Simulation summary

At the PBEsol level, TlHCl2 (P21/m, No. 11) shows a me* of 0.52 mₑ.